Calculated properties

MS1 predicts that Ir2CoAl4 (P4/mmm) has a volume of 14.4 Å³/atom.

HSE predicts that FeNiAl2 (P4/mmm) has a volume of 11.5 Å³/atom.